zinc-blende gallium arsenide, Ta substituting for Ga (Ta_Ga), charge +2, no free-carrier scattering, 1e20 defects/cm³ by PBEsol (partly with r²SCAN force constants) + T-matrix and Boltzmann transport (remark: the same calculation in r2SCAN missed its lab check on dopants that give free carriers; the defect's scattering is probably a little low; from a small supercell, whose images affect the defect strongly) → average phonon-defect scattering rate at 0.5 THz due to force-constant changes only 0.10 ns⁻¹, average phonon-defect scattering rate at 1 THz due to force-constant changes only 2.5 ns⁻¹, average phonon-defect scattering rate at 1.5 THz due to force-constant changes only 28 ns⁻¹, average phonon-defect scattering rate at 2 THz due to force-constant changes only 62 ns⁻¹, average phonon-defect scattering rate at 3 THz due to force-constant changes only 48 ns⁻¹, average phonon-defect scattering rate at 4 THz due to force-constant changes only 61 ns⁻¹
beta-gallium(III) oxide, Pd substituting for Ga (Pd_Ga), octahedral Ga site, charge +1, no free-carrier scattering, 1e20 defects/cm³ by PBEsol (partly with r²SCAN force constants) + T-matrix and Boltzmann transport (remark: the same calculation in r2SCAN missed its lab check on dopants that give free carriers; the defect's scattering is probably a little low; the longest shear waves are probably too slow) → average phonon-defect scattering rate at 1 THz due to force-constant changes only 0.17 ns⁻¹
zinc-blende InAs (F-43m), La on In's site, neutral, 1e20 defects/cm³ by r²SCAN + T-matrix and Boltzmann transport (remark: this method missed its lab check; the host's gap nearly or wholly closes in this functional) → average phonon-defect scattering rate at 0.5 THz due to force-constant changes only 0.97 ns⁻¹, average phonon-defect scattering rate at 1 THz due to force-constant changes only 190 ns⁻¹, average phonon-defect scattering rate at 1.5 THz due to force-constant changes only 71 ns⁻¹, average phonon-defect scattering rate at 2 THz due to force-constant changes only 37 ns⁻¹
MgO (Fm-3m), Pd on Mg's site, neutral, 2 unpaired electrons, 1e20 defects/cm³ by HSE06 (partly with r²SCAN force constants) + T-matrix and Boltzmann transport (remark: the same calculation in r2SCAN missed its lab check; leaves out scattering by the defect's spin or reorientation) → average phonon-defect scattering rate at 2 THz due to force-constant changes only 0.11 ns⁻¹, average phonon-defect scattering rate at 3 THz due to force-constant changes only 0.53 ns⁻¹, average phonon-defect scattering rate at 4 THz due to force-constant changes only 1.7 ns⁻¹, average phonon-defect scattering rate at 6 THz due to force-constant changes only 7.7 ns⁻¹, average phonon-defect scattering rate at 8 THz due to force-constant changes only 26 ns⁻¹, average phonon-defect scattering rate at 12 THz due to force-constant changes only 100 ns⁻¹